First-principles data

Task: estimate the PBE result for Co3Pd [Pmmm] (remark: doubtful: it includes the strain energy of another functional's geometry).
Answer: enthalpy of formation 0.07 eV atom⁻¹

Task: estimate the LDA result for LiGaS2 (lithium thiogallate) [Pmn21] (remark: doubtful: it includes the strain energy of another functional's geometry).
Answer: enthalpy of formation -1.05 eV atom⁻¹

Q: What does r2SCAN give for Ga4B2Sb3P3 [P1] (remark: doubtful: it includes the strain energy of another functional's geometry)?
A: The enthalpy of formation is -0.08 eV atom⁻¹.

Q: What does PBEsol give for ordered ScAl0.5Ga0.5O3 [R3]?
A: The enthalpy of formation is -3.04 eV atom⁻¹.

Q: What does optB88-vdW give for TaWS3Te [P3m1] (remark: doubtful: it includes the strain energy of another functional's geometry)?
A: The enthalpy of formation is -0.88 eV atom⁻¹.

Q: What does PET-MAD-S 1.6+D3(BJ) (machine-learned potential) give for Cs4PbCl6 [R-3c]?
A: The enthalpy of formation is -2.12 eV atom⁻¹.

Task: estimate the PET-OMAD-S (machine-learned potential) result for a sheet of C2As2Te [P-3m1] (1 layer) (remark: doubtful: it includes the strain energy of another functional's geometry).
Answer: enthalpy of formation 0.89 eV atom⁻¹

Task: estimate the r2SCAN result for Y2Al2GeSi [C2/m] (remark: doubtful: it includes the strain energy of another functional's geometry).
Answer: enthalpy of formation -0.71 eV atom⁻¹

Q: What does PBEsol give for ordered Ba2Hg0.5Cd0.5Sn [R-3m] (remark: doubtful: it includes the strain energy of another functional's geometry)?
A: The enthalpy of formation is -0.58 eV atom⁻¹.

Q: What does vdW-DF-cx give for ordered Hf0.5Zr0.5N [I41/amd] (remark: doubtful: it includes the strain energy of another functional's geometry)?
A: The enthalpy of formation is -2.19 eV atom⁻¹.

Q: What does PBE give for t-hafnium oxide (remark: doubtful: it includes the strain energy of another functional's geometry)?
A: The enthalpy of formation is -3.40 eV atom⁻¹.
In the lab, HfO2 (phase not stated) shows a formation enthalpy of -1113.7 kJ/mol.

Q: What does LDA give for In6Ga6S6Te5Se [P31m] (remark: doubtful: it includes the strain energy of another functional's geometry)?
A: The enthalpy of formation is -0.43 eV atom⁻¹.

Task: estimate the PBE result for Zr4C3N [R-3m].
Answer: enthalpy of formation -1.17 eV atom⁻¹

Task: estimate the rVV10 result for a 2D sheet of BiAsSeTe2 (remark: doubtful: it includes the strain energy of another functional's geometry).
Answer: enthalpy of formation -0.03 eV atom⁻¹

Task: estimate the PET-OMat-S (machine-learned potential) result for ordered Sn1.5Si0.5GeC [P3m1].
Answer: enthalpy of formation 0.50 eV atom⁻¹

Q: What does SevenNet-l3i5 (machine-learned potential) give for ordered Na0.75Li0.25NbO3 [R3]?
A: The enthalpy of formation is -2.43 eV atom⁻¹.

Task: estimate the r2SCAN result for a 2D sheet of SnSb2Te4 [R-3m] (1 layer) (remark: doubtful: it includes the strain energy of another functional's geometry).
Answer: enthalpy of formation -0.16 eV atom⁻¹

Q: What does PBEsol give for rhombohedral LaAlO3 [R-3c]?
A: The enthalpy of formation is -3.35 eV atom⁻¹.
Experimentally, it has a formation enthalpy of -3588 kJ/mol for La2Al2O6 (298 K).

Task: estimate the rev-vdW-DF2 result for a 2D sheet of ScGeBiTe4 [R3m] (1 layer).
Answer: enthalpy of formation -0.49 eV atom⁻¹

Q: What does SevenNet-0 (machine-learned potential) give for SnSe2O6 [P21/c]?
A: The enthalpy of formation is -1.09 eV atom⁻¹.

Task: estimate the LDA result for Ti6CN5 [Cmmm] (remark: doubtful: it includes the strain energy of another functional's geometry).
Answer: enthalpy of formation -2.19 eV atom⁻¹

Task: estimate the r²SCAN+SOC result for ordered Hf0.5Ti0.5N [Pmmn] (remark: doubtful: it includes the strain energy of another functional's geometry).
Answer: enthalpy of formation -1.89 eV atom⁻¹

Q: What does RPBE give for In5GaSb6 [Pm] (remark: doubtful: it includes the strain energy of another functional's geometry)?
A: The enthalpy of formation is -0.14 eV atom⁻¹.

Task: estimate the PBEsol result for ThWB4 [Cmmm].
Answer: enthalpy of formation -0.59 eV atom⁻¹

Task: estimate the SevenNet-0 (machine-learned potential) result for B4N2PAs [P3m1] (remark: doubtful: it relaxed to a cell whose proportions differ from the given one's by over 8%).
Answer: enthalpy of formation -0.18 eV atom⁻¹

Q: What does PBE give for In5GaAs6 [Cm]?
A: The enthalpy of formation is -0.25 eV atom⁻¹.

Task: estimate the PBE result for beta-gallium oxide (remark: doubtful: it includes the strain energy of another functional's geometry).
Answer: enthalpy of formation -1.83 eV atom⁻¹
Experimentally, it has a formation enthalpy of -255.8 kcal/mol (298 K, combustion).

Task: estimate the revPBE result for cuprite (cuprous oxide) (remark: doubtful: it includes the strain energy of another functional's geometry).
Answer: enthalpy of formation -0.26 eV atom⁻¹
As measured, it has a formation enthalpy of -39.8 kcal/mol, or -0.575 eV/atom (298 K).

Task: estimate the r²SCAN+rVV10 result for a 2D sheet of 3R-molybdenum diselenide (1 layer) (remark: doubtful: it includes the strain energy of another functional's geometry).
Answer: enthalpy of formation -0.68 eV atom⁻¹

Q: What does PBEsol+D3 give for NaAgCO3 [P63/mmc]?
A: The enthalpy of formation is -1.28 eV atom⁻¹.

Task: estimate the SevenNet-0 (machine-learned potential) result for L12 LaPb3 [Pm-3m].
Answer: enthalpy of formation -0.45 eV atom⁻¹
In experiments on it, the formation enthalpy is -49.18 kcal/mol, or -0.5332 eV/atom (AuCu3 type, 298 K, DTA).

Task: estimate the WC result for ordered Mg0.5Cd0.25Zn0.25O [Cm] (remark: doubtful: it includes the strain energy of another functional's geometry).
Answer: enthalpy of formation -1.99 eV atom⁻¹